Simulation summary

Within r²SCAN, GeSi2 (Imma) (+1% uniaxial strain along [010]) is found to have a softest optical mode frequency at q = 0 (negative if unstable) of 110.6 cm⁻¹, a mean κ_lat (T = 300 K) of 57.92 W m-1 K-1 and an average lattice thermal conductivity of the isotopically pure crystal at 300 K of 65.65 W m-1 K-1.